{"formula": "monoclinic HfO2", "case": "aluminum substitutional on hafnium, net spin 1 μB at charge 0 and 0 μB at charge -1", "xc": "HISS", "remark": "the same atoms are lower as another defect; this method missed its lab check", "acceptor level (0/−1) above Ev [eV]": 1.44, "acceptor level (0/−1) below Ec [eV]": 5.14}
{"formula": "4H-CSi", "case": "complex formed by a missing silicon atom and a fluorine substitutional on carbon, on the hexagonal site of Si and the quasi-cubic site of C, net spin 1 μB at charge +2 and 2 μB at charge +1", "xc": "HISS", "remark": "may be a broken-symmetry spin state; this method missed its lab check", "double donor level (+2/+1) above Ev [eV]": 1.24, "double donor level (+2/+1) below Ec [eV]": 2.44}